Computed values

crystal, space group, system, theory, remark, result, lab value
Li2SnN2, P-3m1, "(10-11) surface, 10.1 Å film", DFT (PBE), -, calculated band gap 1.27 eV, -
(1 1 0) zincblende gallium phosphide surface, -, 3.9 Å thin film, DFT (PBE), doubtful: it includes the strain energy of another functional's geometry, surface energy 0.57 J/m2, "surface energy = 1.9 J/m² (zinc-blende, (110) face)"
PbGeO4, Pmn21, "neutral Ge vacancy, 24-atom cell", DFT (PBE), -, net spin moment of the cell 4 μB; largest spin moment on one atom 0.826 μB, -
Ni, Fm-3m, "(111) surface, 12.2 Å film", RPBE, -, magnetic moment 0.67 μB/atom, -
Sn3SeTe2, P-3m1, "Cl substituting for Se, 1 in 4", AM05, "doubtful: the moment doesn't fit the electron count, so bands are partly filled on this k-mesh", net spin moment of the cell 0.540 μB; largest spin moment on one atom 0.030 μB, -
(112̄0) ordered ZnS₀.₅Se₀.₅ surface, P3m1, 3.9 Å thin film, DFT-LDA, -, ionization potential 6.46 eV, -
(1 0 0) ordered Ge₀.₅Si₀.₅O₂ surface, Cmmm, 9.2 Å thin film, DFT (PBE), -, electron affinity 5.40 eV, -
TiVSi4, Amm2, "(010) surface, 3.5 Å film", PW91, doubtful: it includes the strain energy of another functional's geometry, surface energy 1.96 J/m2, -